crystal	space group	functional	magnetic moment [μ_B/atom]
LiScAs	Pnma	r2SCAN	0.3
HBO2	Pmn21	r2SCAN	0.0
erlichmanite (OsS2)	-	HSE06	0.0
TlCuO	Cmcm	HSE06	0.0
Mg2NiGa	Fm-3m	PBEsol	0.0
Li2ZnMo2N4	R3m	r2SCAN	0.0
Si2OBr6	R-3	r²SCAN+D4	0.0
Rb2CdIn4As	P4mm	r2SCAN	0.0
CsRbAu2Cd	Imm2	r2SCAN	0.0
LiSbTe2	R-3m	r2SCAN	0.0
Fe2P-type Pd2Si	-	r2SCAN	0.0
BaAg2Hg2O4	P4/nbm	r2SCAN	0.0
K3SrPd	P-3m1	r²SCAN+rVV10	0.0
NbH3As2O9	Cc	r2SCAN	0.0
K4B10O15(OH)4	C2/c	r2SCAN	0.0
Pb(OH)2	Fdd2	r²SCAN+rVV10	0.0